Simulation summary

At the rev-vdW-DF2 level, the band of the skeletal bend at CH bonded to two C (mixed with the skeletal bend at C bonded to two C and Si; the 3rd highest in wavenumber of 3 such; one mode per cell) at the reacting site after the step O-H* + SiPh(OMe)3 → O-SiPh(OMe)2* + MeOH on a-SiO₂ with 4.1 surface OH sites per nm² (in-plane cell area of 1.5 nm²) (remark: such values missed their lab check in r2SCAN+rVV10; one small patch, and a learned potential made the glass; the product may have lower forms) shows a harmonic wavenumber of 385 cm-1. At the r2SCAN+rVV10 level, the band of the Si-H stretch of SiH bonded to three Si (12 modes per cell) on Si(110):H with one H on every atop site (in-plane cell area of 1.3 nm²) shows a harmonic wavenumber (intensity-weighted mean) of 2140 cm-1, an anharmonic wavenumber (Morse estimate) of 2060 cm-1 and a harmonic wavenumber with D in place of H of 1539 cm-1.